{"compound": "bare cubic TaN(100), distorted", "system": "surface Ta atom (bonded to 5 N, and to F of the adsorbate; 0.5 Å below the adsorbate-free surface's top heavy atom) beside reacted HF (split into F (on Ta) and H (on Ta)), coverage 0.65 per nm²", "method": "RPBE ΔSCF on r2SCAN+rVV10 geometries", "remark": "its lab check passed, but had no case like this; the thin slab distorts; the surface is metastable, as it has a lower form; the slab is probably too thin, so it may be 0.4 eV off; other products may be lower", "core-level Ta 4f7/2 binding-energy shift (relative to the substrate's own line) [eV]": 0.25}